First-principles data

a free-standing (011) film of 8 cation layers cut from polar orthorhombic (Pca21) Hf0.5Zr0.5O2, polar axis c, Hf and Zr in alternate planes, at -1.5% biaxial strain, bare, faces named by its polarization as cut / r²SCAN on r²SCAN+rVV10 geometries (remark: not checked against measurements; the film left that phase as it relaxed, and what it became depends on the search) / (E_slab − N·E_bulk)/(2A), with E_bulk at the same strain as the slab 1.354 J/m2 / excess energy over the strain-free bulk monoclinic polymorph (P21/c) 463.1 meV per cation / ΔE_vac (P+ surface minus P− surface) 0.00 eV
(111) slab in vacuum with 5 cation layers cleaved from bulk cubic ZrO2 (space group P-43m), NH substituted for O on both faces, 2 per face per 45 Å² cell / r²SCAN+rVV10 (remark: not checked against measurements; the film left that phase as it relaxed, and what it became depends on the search) / surface excess energy per unit area, averaged over the top and bottom surfaces and referenced to the crystal and free NH3 and H2O at 0 K 2.075 J/m2 / E_rel w.r.t. bulk monoclinic P21/c, NH3(g) and H2O(g) at 0 K 672.9 meV per cation
a free-standing (011) film of 8 cation layers cut from polar orthorhombic (Pca21) HfO2, polar axis c, with 1 × (O²⁻ added on the positive face and O²⁻ taken off on the negative face) per 37 Å² cell / one-shot HSE06 on r²SCAN+rVV10 orbitals and geometries (remark: not checked against measurements; includes the effect of the field from its faces' net charge; it may have no barrier to the lower form; only metastable) / surface excess energy per unit area relative to the parent crystal, averaged over both sides 1.768 J/m2 / energy measured from that of the bulk P21/c monoclinic structure 584.2 meV per cation